Task: estimate the r2SCAN+rVV10 result for a Ge<sub>Mo</sub> center in α-MoTe<sub>2</sub>.
Answer: QTAIM charge of the Ge atom with the defect in the +2 charge state 0.18 e, QTAIM charge of the Ge atom with the defect in the 0 charge state 0.22 e, QTAIM charge of the Ge atom with the defect in the -1 charge state 0.25 e and QTAIM charge of the Ge atom with the defect in the -2 charge state 0.25 e

Task: estimate the DFT (r2SCAN) result for a Ge<sub>Ti</sub> center in rhombohedral BaTiO<sub>3</sub> (R3m, rhombohedral) (remark: this charge state isn't settled).
Answer: QTAIM charge of the Ge atom with the defect in the +2 charge state 2.52 e